According to r2SCAN meta-GGA, Ti₄C₃As [P6₃/mmc] has a density ρ of 5.38 g/cm³, an E_hull (compound itself excluded from the hull) of 2 meV atom⁻¹, a cohesive energy (E_coh) of 6.56 eV/atom and a total DOS at the Fermi energy of 0.46 per eV per atom.